tetragonal LaAgGa2Al (I-4m2, no. 119) by PET-OMat-S (machine-learned potential) (remark: without LO-TO splitting) => top optical phonon 248 cm⁻¹
CsErO2 (R-3m), on the lattice of CsScO2 by DFT (PBEsol) => net moment 0.75 μB per atom
hexagonal SnZnSSe (P6_3mc, no. 186) by SCAN => hole mass (harmonic mean over directions) 0.540 m_e
Li2HgGeS2Se2 (Fmm2), -1% biaxial strain in the (001) plane by DFT (r2SCAN) (remark: doubtful) => hole mass (harmonic mean over directions) 1.044 m_e
AgCuCdSiSe4 (I-4) by hybrid DFT (HSE06) => theoretical smallest direct gap 1.425 eV, hole mass (harmonic mean over directions) 0.361 m_e
hexagonal TiMoMgC (P6_3mc, no. 186) by DFT (LDA) => density of states within about 0.2 eV of the Fermi level 0.669 states/eV per atom
monoclinic sulfuric anhydride (SO3) (P2_1/c, no. 14), ε = +2% along [001], all other strain components zero by r²SCAN+D3(BJ) => mean electron mass 0.80 electron masses
Pb5SSe4 (C2/m) by PET-MAD-S 1.6 (machine-learned potential) => bulk modulus 49 GPa
MnFe2 (Fmmm), +1.6% biaxial strain in the (001) plane by MEAM (force field) => volume 12.1 Å³ per atom
Fe2AgIn3 (P4/mmm) by hybrid DFT (HSE06) (remark: doubtful: it relaxed to a cell whose proportions differ from the given one's by over 8%) => lowest optical phonon at the zone centre (negative if imaginary) 44.23 cm⁻¹
orthorhombic Ru6Cd5P (Immm, no. 71) by DFT (r2SCAN) => longest distance from Cd to its first shell of neighbours 3.356 Å
MnRuRhGe (F-43m) by DFT (LDA) => energy of formation -0.22 eV per atom
rhombohedral OsTlBr6 (R-3m, no. 166), in the OsTlCl6 lattice by DFT (PBEsol) => largest spin moment on one atom 1.357 μB
rhombohedral C6H18Cr2N12 (R-3, no. 148), pressurized to 4 GPa by hybrid DFT (HSE06) => hole mass (harmonic mean over directions) 4.068 m_e, largest spin moment on one atom 2.701 μB
monoclinic YAu3O6 (C2/m, no. 12) by MACE-MPA-0+D3(BJ) (machine-learned potential) => energy of formation -1.11 eV per atom
rhombohedral Ti2BiAs (R-3m, no. 166), in the Zr2BiAs lattice by WC => density of states within about 0.2 eV of the Fermi level 0.839 states/eV per atom, mean Fermi velocity 2.217 10⁵ m/s